DFT results

Within WC, Fe3Ni2 (C2/m, monoclinic) (uniaxial [001] strain of -2.25%) is found to have a theoretical VBM–CBM gap of 0.00 eV. Within PBE, a freestanding sheet of IIn is found to have an IP of 4.63 eV.